Crystal, Symmetry, Functional, Formation energy [eV per atom]
cubic ScFe2In, "Fm-3m, No. 225", DFT (PBEsol), 0.0
trigonal KScMnCl6, "P312, No. 149", r2SCAN meta-GGA, -2.2
monoclinic BaSrHf3S8, "Cm, No. 8", HSE06 hybrid DFT, -2.0
orthorhombic TaMoRhPt, "Pmmm, No. 47", DFT-LDA, -0.5